Simulation summary

| Compound | Case | Method | Remark | Defect level (+1/0) above E_V of 4H-SiC [eV] | Defect level (0/-1) above E_V of 4H-SiC [eV] |
|---|---|---|---|---|---|
| P substituting for C close to the interface between SiO₂ and 4H-SiC(11-20) | site 2.1 Å into 4H-SiC from slab interface 1 | r2SCAN meta-GGA | one site in one model; the same calculation in HSE06 missed its lab check | 0.86 | 1.94 |